First-principles data

Within RPBE at r2SCAN's lattice, C_Al-Mg_Al in sapphire (Al2O3) (C1 geometry, q = -1) is found to have a mean distance from C to 3 O neighbours (for the defect's C) of 1.405 Å.